[r2SCAN+rVV10] α-cristobalite SiO2(101) with 4.9 single silanols per nm², band of the Si-O stretch of OH bonded to Si (mixed with the bend of OH bonded to Si; motion of the slab's own bonds; the higher in wavenumber of 2 such; one mode per cell) at the reacting site after the step O-Hf(C5H5)(NMe2)2* → O-HfH(C5H5)(NMe2)* + MeN=CH2 (earlier: HfCp(NMe2)3 binds at O-H and loses NMe2 as HNMe2), 1.6 nm² cell (remark: such values missed their lab check in r2SCAN+rVV10; the product may have lower forms): harmonic wavenumber = 986 cm^-1